First-principles data

K₂RuI₆ (space group No. 225) / PBEsol+DMFT / maximum long-time d-shell magnetic moment in the paramagnetic phase: 1.815 Bohr magnetons / largest equal-time local magnetic moment of any d shell: 2.183 Bohr magnetons
BaCuSO (space group No. 47), under uniaxial strain of +0.75% in the [001] direction / PBEsol+DMFT / maximum long-time d-shell magnetic moment in the paramagnetic phase: 0.007 Bohr magnetons / largest equal-time local magnetic moment of any d shell: 0.362 Bohr magnetons / m*/m_band: 1.001
RhPd3 (space group Pmmn), on the lattice of RhNi3 / PBEsol+DMFT / maximum long-time d-shell magnetic moment in the paramagnetic phase: 0.275 Bohr magnetons / largest equal-time local magnetic moment of any d shell: 1.248 Bohr magnetons / m*/m_band: 1.232
SiCoGe (space group No. 62), under uniaxial strain of -2% in the [010] direction / PBEsol+DMFT / maximum long-time d-shell magnetic moment in the paramagnetic phase: 0.134 Bohr magnetons / largest equal-time local magnetic moment of any d shell: 1.334 Bohr magnetons / m*/m_band: 1.252
NbO-type molybdenum mononitride / PBEsol+DMFT / maximum long-time d-shell magnetic moment in the paramagnetic phase: 0.039 Bohr magnetons / largest equal-time local magnetic moment of any d shell: 1.703 Bohr magnetons / m*/m_band: 1.114
MnP-type palladium monosilicide (space group No. 62) / PBEsol+DMFT / maximum long-time d-shell magnetic moment in the paramagnetic phase: 0.000 Bohr magnetons / largest equal-time local magnetic moment of any d shell: 0.780 Bohr magnetons / m*/m_band: 1.014
CuAl2-type iron distannide, biaxial ε_∥ = -1.6%, (001) plane / PBEsol+DMFT / maximum long-time d-shell magnetic moment in the paramagnetic phase: 1.065 Bohr magnetons / largest equal-time local magnetic moment of any d shell: 1.943 Bohr magnetons / m*/m_band: 2.762
Mn₂FeAl₃ (space group No. 123), +2% (001) biaxial strain, out-of-plane dimension fixed / PBEsol+DMFT / maximum long-time d-shell magnetic moment in the paramagnetic phase: 2.301 Bohr magnetons / largest equal-time local magnetic moment of any d shell: 2.777 Bohr magnetons
LiLa2RuO6 (space group P21/c), -1.2% biaxial strain in the (001) plane / PBEsol+DMFT / maximum long-time d-shell magnetic moment in the paramagnetic phase: 2.310 Bohr magnetons / largest equal-time local magnetic moment of any d shell: 2.636 Bohr magnetons
HfCo7 (space group P-6m2) / PBEsol+DMFT / maximum long-time d-shell magnetic moment in the paramagnetic phase: 0.607 Bohr magnetons / largest equal-time local magnetic moment of any d shell: 1.598 Bohr magnetons / m*/m_band: 1.805
SrCaMn₈As₄ (space group No. 10) / PBEsol+DMFT (remark: doubtful: the result may owe much to the strain of another method's geometry) / maximum long-time d-shell magnetic moment in the paramagnetic phase: 3.436 Bohr magnetons / largest equal-time local magnetic moment of any d shell: 3.604 Bohr magnetons
MgMnCu₄Cd₂ (space group No. 123) / PBEsol+DMFT / maximum long-time d-shell magnetic moment in the paramagnetic phase: 3.523 Bohr magnetons / largest equal-time local magnetic moment of any d shell: 3.639 Bohr magnetons
Sr₃NiN₃ (space group No. 63) / PBEsol+DMFT / maximum long-time d-shell magnetic moment in the paramagnetic phase: 0.265 Bohr magnetons / largest equal-time local magnetic moment of any d shell: 1.031 Bohr magnetons / m*/m_band: 1.348
TaCo₂Ni (space group No. 119), [100]–[001] shear strain: +4.5% / PBEsol+DMFT / maximum long-time d-shell magnetic moment in the paramagnetic phase: 0.501 Bohr magnetons / largest equal-time local magnetic moment of any d shell: 1.489 Bohr magnetons / m*/m_band: 1.734
Rb₂TiF₅ (space group No. 123) / PBEsol+DMFT / maximum long-time d-shell magnetic moment in the paramagnetic phase: 0.974 Bohr magnetons / largest equal-time local magnetic moment of any d shell: 1.218 Bohr magnetons
Ta7Mo (space group I4/mmm) / PBEsol+DMFT / maximum long-time d-shell magnetic moment in the paramagnetic phase: 0.131 Bohr magnetons / largest equal-time local magnetic moment of any d shell: 1.738 Bohr magnetons / m*/m_band: 1.012
BaFeS₂O₈ (space group No. 164), under uniaxial strain of -1.5% in the [0001] direction / PBEsol+DMFT / maximum long-time d-shell magnetic moment in the paramagnetic phase: 3.869 Bohr magnetons / largest equal-time local magnetic moment of any d shell: 3.886 Bohr magnetons
VPd₅As (space group No. 123) / PBEsol+DMFT / maximum long-time d-shell magnetic moment in the paramagnetic phase: 2.201 Bohr magnetons / largest equal-time local magnetic moment of any d shell: 2.659 Bohr magnetons
Ba₄CuNiF₁₂ (space group No. 12) / PBEsol+DMFT / maximum long-time d-shell magnetic moment in the paramagnetic phase: 1.917 Bohr magnetons / largest equal-time local magnetic moment of any d shell: 1.937 Bohr magnetons
Ti₄Cr₃C₂N₅ (space group No. 160) / PBEsol+DMFT / maximum long-time d-shell magnetic moment in the paramagnetic phase: 2.531 Bohr magnetons / largest equal-time local magnetic moment of any d shell: 2.835 Bohr magnetons
CsTiI₃ (space group No. 194), biaxial ε_∥ = +1%, (101̄0) plane / PBEsol+DMFT / maximum long-time d-shell magnetic moment in the paramagnetic phase: 1.818 Bohr magnetons / largest equal-time local magnetic moment of any d shell: 2.068 Bohr magnetons
RbCuCrTe₂ (space group No. 119) / PBEsol+DMFT / maximum long-time d-shell magnetic moment in the paramagnetic phase: 4.139 Bohr magnetons / largest equal-time local magnetic moment of any d shell: 4.258 Bohr magnetons
LaMn2SiN (space group Cmcm), +1.5% uniaxial strain along [100] / PBEsol+DMFT / maximum long-time d-shell magnetic moment in the paramagnetic phase: 3.586 Bohr magnetons / largest equal-time local magnetic moment of any d shell: 3.789 Bohr magnetons
Mn3CoIn4 (space group P4/mmm), on the lattice of Mn3CoSn4 / PBEsol+DMFT / maximum long-time d-shell magnetic moment in the paramagnetic phase: 3.393 Bohr magnetons / largest equal-time local magnetic moment of any d shell: 3.560 Bohr magnetons